DFT-r2SCAN gives YMg2CuAu4 [No. 166] an Y 4d partial density of states at the Fermi level per eV per Y atom of 0.86, a Cu 3d partial density of states at the Fermi level per eV per Cu atom of 0.087 and an Au 5d partial density of states at the Fermi level per eV per Au atom of 0.060.
r2SCAN+rVV10 gives C4H4CdN10 [No. 60] an E above hull of 155 meV per atom, an atomization energy per atom of 4.70 eV atom⁻¹ and a volumetric mass density of 2.57 g/cc.
r2SCAN+rVV10 predicts that K2Tl2S3 [No. 12] has an energy separation ΔE to the next valence band of 1.00 eV.
DFT-r2SCAN gives Ta4Nb3Co6 [No. 166] a magnetization M of 0.00 μB per atom.
DFT-r2SCAN gives Mg15Hf [P-6m2] a maximum ρλ over the transport axes of 32.7 ×10⁻¹⁶ Ω m².
DFT-r2SCAN predicts that NaGeO(AsO4) [C2/c] has a per-atom electron population of the occupied As(4p) states of 1.2, a band center ε_4p − E_VBM of occupied As states of -5.20 eV, a per-atom electron population of the occupied O(2p) states of 5.0 and a band center ε_2p − E_VBM of occupied O states of -2.66 eV.
DFT-r2SCAN gives Sr8La3Ru3O21 [No. 1] a density of states effective mass for electrons of 9.8 m0, an effective conduction band density of states (300 K) of 7.6e+20 per cm³, an energy separation to the next conduction band of the same spin of 0.01 eV, a m*_DOS,h of 13 m0, a Nv at 300 K of 1.1e+21 per cm³ and a splitting between the top valence band and the next same-spin band of 0.05 eV.
DFT-r2SCAN gives MnRuIrSn [No. 216] a magnitude of the spin contribution to the manganese magnetic moment in the presence of SOC of 3.91 Bohr magnetons and a magnitude of the spin contribution to the ruthenium magnetic moment in the presence of SOC of 0.19 Bohr magnetons.
DFT-r2SCAN gives U2RuC2 [I4/mmm] a per-atom electron population of the occupied U(6d) states of 2.7, a per-atom electron population of the occupied U(5f) states of 2.6, an occupied U 5f band centre relative to EF of -1.28 eV, a per-atom electron population of the occupied Ru(4d) states of 7.1, an occupied Ru 4d band centre relative to EF of -2.41 eV and a per-atom electron population of the occupied C(2p) states of 2.8.
r2SCAN+rVV10 predicts that C14H12Br4Hg2N4 [P-1] has a per-atom electron population of the occupied H(1s) states of 0.7, a band center ε_1s − E_VBM of occupied H states of -5.94 eV, a per-atom electron population of the occupied Br(4p) states of 5.5 and a band center ε_4p − E_VBM of occupied Br states of -1.62 eV.
DFT-r2SCAN predicts that Ta2Ru5CuB2 [No. 127] has a per-atom electron population of the occupied Ta(5d) states of 3.7, an occupied Ta 5d band centre relative to EF of -3.15 eV, a per-atom electron population of the occupied Ru(4d) states of 7.3, an occupied Ru 4d band centre relative to EF of -3.05 eV, a per-atom electron population of the occupied Cu(3d) states of 9.6 and an occupied Cu 3d band centre relative to EF of -3.03 eV.
DFT-r2SCAN predicts that Sc2TiPd3 [No. 65] has a per-atom electron population of the occupied Sc(3d) states of 1.7, an occupied Sc 3d band centre relative to EF of -2.26 eV, a per-atom electron population of the occupied Ti(3d) states of 2.8, an occupied Ti 3d band centre relative to EF of -2.37 eV, a per-atom electron population of the occupied Pd(4d) states of 9.2 and an occupied Pd 4d band centre relative to EF of -3.80 eV.